{"compound": "Zn₂Ru₄Mn₂Mo₂TiSb(101) surface", "space_group": "I4/mmm", "method": "r2SCAN meta-GGA", "specific surface energy [J/m²]": 2.07}
{"compound": "NbRhSrKO₆(102) surface", "space_group": "Fddd", "method": "GGA-PBEsol", "specific surface energy [J/m²]": 1.15}
{"compound": "aluminum monoxycarbide(011̄2) surface", "space_group": "R3̄m", "method": "r2SCAN meta-GGA", "specific surface energy [J/m²]": 1.63}
{"compound": "Al₄Be₅KB₁₁O₂₈(110) surface", "space_group": "P2", "method": "r2SCAN meta-GGA", "specific surface energy [J/m²]": 1.36}